Computed values

We ran HISS on a Ga vacancy near the interface of Al2O3 on In0.5Ga0.5As(110) (9.1 Å into the In0.5Ga0.5As from interface 2, the lower (110) face of In0.5Ga0.5As against Al2O3, at a site bonded to 4 As) (remark: one site in one model; one charge is only metastable; the defect moves or rebonds away from this site; the same calculation in HSE06 missed its lab check) and found that its trap energy ET − EV for the +3/+1 transition, with respect to the In0.5Ga0.5As valence band is -0.05 eV, its trap energy ET − EV for the +2/+1 transition, with respect to the In0.5Ga0.5As valence band is -0.37 eV and its trap energy ET − EV for the +1/0 transition, with respect to the In0.5Ga0.5As valence band is 1.03 eV.